With hybrid DFT (HSE06), we obtain for a Ti(Zr) center (13-fold site) in Fe2Zr3Si4 (space group C2/m) (1 in 9) (remark: doubtful: it includes the strain energy of another functional's geometry) an energy of substitution of 0.42 eV.

With DFT-LDA, we obtain for a two-dimensional crystal of SrMgBiI (space group R-3m) (2 layers) an energy of cleavage of 0.14 J/m2.

With HISS, we obtain for Mn3Ga4 (space group R-3m) a calculated band gap of 0.00 eV.

Calculations on a neutral V(Mo) center (site 1 of 3) in NbMo3S4Se4 (space group Pmm2) (24-atom cell) with r2SCAN+D3(BJ) yield a D(E) averaged from about 0.4 eV below to about 0.4 eV above EF of 0.610 states/eV per atom.

With DFT (r2SCAN), we obtain for a Ge(Ga) center in ScIrGa (space group Pnma) (1 in 8) a D(E) averaged from about 0.4 eV below to about 0.4 eV above EF of 0.487 states/eV per atom.

With BEEF-vdW, we obtain for the (100) facet of PtAu3 (space group I4/mmm) (10.3 Å film) (remark: doubtful) a D(E) averaged from about 0.2 eV below to about 0.2 eV above EF of 0.322 states/eV per atom.

With PBEsol+D3(BJ), we obtain for cubic Ca2Sn (space group Fm-3m) a calculated band gap of 1.25 eV. In experiments on Ca2Sn (PbCl2 type, Pnma), the band gap is 0.9 eV.

Calculations on the (100) facet of CoPtPdNi (space group I-4m2) (3.8 Å film) with vdW-DF-cx yield a calculated band gap of 0.00 eV.

With DFT (PBEsol), we obtain for RuNi8 (space group I4/mmm) a lowest optical phonon frequency at Γ (imaginary shown as negative) of 173.0 cm⁻¹.

With DFT (PBEsol), we obtain for Tl2RuCl2Br4 (space group C2/m) a total magnetic moment per atom of 0.22 Bohr magnetons per atom.

Calculations on HfCu2Al (space group P63/mmc) with r2SCAN+SOC yield a D(E) averaged from about 0.4 eV below to about 0.4 eV above EF of 0.335 states/eV per atom.

Calculations on ordered AlAs0.4Sb0.6 (space group R3m) with DFT-LDA yield a harmonic mean of the directional hole effective masses of 0.212 m0.